Calculated properties

| Crystal | Case | Functional | Remark | Harmonic wavenumber [cm-1] |
|---|---|---|---|---|
| amorphous SiO2 with 4.1 OH per nm² | band of the Si-O stretch of OH bonded to Si (the higher in wavenumber of 2 such; one mode per cell) at the reacting site before the step O-H* + O-HfBr3* → (O)2HfBr2* + HBr (earlier: HfBr4 binds at O-H and loses Br as HBr), 1.5 nm² cell | DFT (PBEsol) | such values missed their lab check in r2SCAN+rVV10; one small patch, and a learned potential made the glass | 1040 |